Calculated properties

compound  space group  system  theory  remark  result
thallium lead triiodide  Cmcm, No. 63  antimony substituting for lead (SbPb), 1 in every 6 substituted  r2SCAN  -  lattice constant a 4.637 Å; lattice constant b 15.10 Å; lattice constant c 12.14 Å; mean distance from the doped site to its 6 nearest neighbours 3.152 Å; change in volume per atom 0.101 %
B4P3Sb  I-42m  -  GFN1-xTB (tight binding)  -  volume 13.0 Å³ per atom
ordered Hf0.5Ti1.5P(100)  I4mm, No. 107  3.6 Å thin film  HSE06  doubtful: it includes the strain energy of another functional's geometry  surface energy 2.16 J/m²
Rh5Si2Ge  Pbam  -  HSE06  -  volume 13.4 Å³ per atom
PdAgF4  C2/c, No. 15  selenium substituting for fluorine (SeF) (2-fold site), 1 in every 16 substituted  OFR2  doubtful: it includes the strain energy of another functional's geometry  substitution energy 0.97 eV
NbPt12Zn3  P4/mmm, No. 123  gold substituting for platinum (AuPt) (site 1 of 5), 1 in every 24 substituted  r2SCAN  -  lattice constant a 3.935 Å; lattice constant c 15.55 Å; mean distance from the doped site to its 12 nearest neighbours 2.782 Å; change in volume per atom 0.457 %
CuAl2Se3I  Cm, No. 8  -  HSE06  -  calculated smallest direct gap 2.416 eV
MgH2OCl2  Pnma, No. 62  selenium substituting for chlorine (SeCl) (4-fold site), with 12.5% selenium  PBEsol  doubtful: the moment doesn't fit the electron count, so bands are partly filled on this k-mesh  net spin moment of the cell 0.668 μB; largest spin moment on one atom 0.361 μB